First-principles data

Task: estimate the r2SCAN+rVV10 result for the band of the Si-O stretch of OH bonded to Si (mixed with the bend of OH bonded to Si; motion of the slab's own bonds; the higher in wavenumber of 2 such; 2 modes per cell) at the reacting site after the step O-H* + Hf(MeCp)2Me(OMe) → O-Hf(MeCp)2Me* + MeOH on hydroxylated (101) face of α-cristobalite SiO2 with 4.9 OH nm⁻² present as single silanols (simulation cell of 1.6 nm²) (remark: such values missed their lab check in r2SCAN+rVV10; the product may have lower forms).
Answer: harmonic wavenumber of the lowest mode in the band 967 cm⁻¹, harmonic wave number of the uppermost mode in the band 978 cm⁻¹, harmonic vibrational frequency for an electric field normal to the surface 973 cm⁻¹ and ν̃_harm for in-plane polarised light 968 cm⁻¹